Simulation summary

r²SCAN + Boltzmann transport with a constant relaxation time gives PtCaGe$_2$ (Immm) (relaxed using the r2SCAN functional, a the shortest axis and c the longest) (remark: this method missed its lab check on Hall coefficients for a constant mean free path; a component's sign depends on the scattering that is assumed; so anisotropic that a polycrystal's value can lie far from the mean) an ordinary R$_H$ (B ∥ a, B → 0, 295 K) of -2.75 ×10⁻¹⁰ m³/C, an ordinary Hall effect (OHE) coefficient in a weak b-axis magnetic field at 295 K (negative for electrons) of 1.85 ×10⁻¹⁰ m³/C, an initial slope dρ_H/dB of the ordinary Hall resistivity at 295 K for B ∥ c (negative if electron-like) of 0.509 ×10⁻¹⁰ m³/C and a direction-averaged ordinary low-field Hall coefficient R$_H$ at 295 K (negative for electrons) of -0.129 ×10⁻¹⁰ m³/C.
PBEsol + Boltzmann transport with a constant mean free path predicts that alpha-ThSi2-type LaGe$_2$ (I4$_1$/amd) (r2SCAN-optimized geometry) (remark: the same calculation in r2SCAN missed its lab check) has an ordinary R$_H$ (B ∥ a, B → 0, 295 K) of -3.88 ×10⁻¹⁰ m³/C, an initial slope dρ_H/dB of the ordinary Hall resistivity at 295 K for B ∥ c (negative if electron-like) of -12.6 ×10⁻¹⁰ m³/C and a direction-averaged ordinary low-field Hall coefficient R$_H$ at 295 K (negative for electrons) of -6.77 ×10⁻¹⁰ m³/C.
r²SCAN + Boltzmann transport with a constant mean free path predicts that Ir$_2$Ca$_2$Si (C2/c) (relaxed using the r2SCAN functional, b the shortest axis and a the longest) (remark: this method missed its lab check; the bands' parts of the mean Hall coefficient nearly cancel, so unequal scattering could change even its sign; so anisotropic that a polycrystal's value can lie far from the mean) has a direction-averaged ordinary low-field Hall coefficient R$_H$ at 295 K (negative for electrons) of 1.80 ×10⁻¹⁰ m³/C.
r²SCAN + spin-orbit coupling + Boltzmann transport with a constant mean free path gives GaY$_3$C (Pm$\bar{3}$m) (r2SCAN-optimized geometry) (remark: the same calculation in r2SCAN missed its lab check; its Fermi surface is small, so slight doping could change this greatly) an ordinary Hall coefficient R$_0$ in the weak-field limit at 295 K (negative for electron-like carriers) of -192 ×10⁻¹⁰ m³/C.
PBEsol + Boltzmann transport with electron-phonon scattering gives CrB-type NbB (Cmcm) (axis convention c < a < b) (remark: the same calculation in r2SCAN missed its lab check on Hall coefficients for a constant mean free path) an ordinary R$_H$ (B ∥ a, B → 0, 295 K) of -4.64 ×10⁻¹⁰ m³/C, an ordinary Hall effect (OHE) coefficient in a weak b-axis magnetic field at 295 K (negative for electrons) of -2.60 ×10⁻¹⁰ m³/C, an initial slope dρ_H/dB of the ordinary Hall resistivity at 295 K for B ∥ c (negative if electron-like) of -7.18 ×10⁻¹⁰ m³/C, a direction-averaged ordinary low-field Hall coefficient R$_H$ at 295 K (negative for electrons) of -4.81 ×10⁻¹⁰ m³/C and a 295 K Hall mobility calculated from directional means (phonon scattering only) of 55 cm²/Vs.
r²SCAN + Boltzmann transport with a constant relaxation time predicts that Ga$_3$RuY (Pm$\bar{3}$m) (r2SCAN-optimized geometry) (remark: this method missed its lab check on Hall coefficients for a constant mean free path; the mean Hall coefficient's sign depends on the scattering that is assumed) has an ordinary Hall coefficient R$_0$ in the weak-field limit at 295 K (negative for electron-like carriers) of -1.30 ×10⁻¹⁰ m³/C.
PBEsol + Boltzmann transport with a constant relaxation time predicts that 1T-IrTe$_2$ (r2SCAN-optimized geometry) (remark: the same calculation in r2SCAN missed its lab check on Hall coefficients for a constant mean free path; without dispersion, so weakly bound layers or chains may lie too far apart; the mean Hall coefficient's sign depends on the scattering that is assumed) has an ordinary R$_H$ (B ∥ a, B → 0, 295 K) of -0.228 ×10⁻¹⁰ m³/C, an initial slope dρ_H/dB of the ordinary Hall resistivity at 295 K for B ∥ c (negative if electron-like) of -0.292 ×10⁻¹⁰ m³/C and a direction-averaged ordinary low-field Hall coefficient R$_H$ at 295 K (negative for electrons) of -0.249 ×10⁻¹⁰ m³/C.
LAK + Boltzmann transport with a constant relaxation time predicts that Mo$_3$TlTe$_3$ (P6$_3$/m) (r2SCAN-optimized geometry) (remark: the same calculation in r2SCAN missed its lab check on Hall coefficients for a constant mean free path; without dispersion, so weakly bound layers or chains may lie too far apart; its Fermi surface is small, so slight doping could change this greatly; a component's sign depends on the scattering that is assumed; so anisotropic that a polycrystal's value can lie far from the mean; numerically unsure, as it hardly conducts in one direction) has an ordinary R$_H$ (B ∥ a, B → 0, 295 K) of 22.5 ×10⁻¹⁰ m³/C, an initial slope dρ_H/dB of the ordinary Hall resistivity at 295 K for B ∥ c (negative if electron-like) of -1550 ×10⁻¹⁰ m³/C and a direction-averaged ordinary low-field Hall coefficient R$_H$ at 295 K (negative for electrons) of -502 ×10⁻¹⁰ m³/C.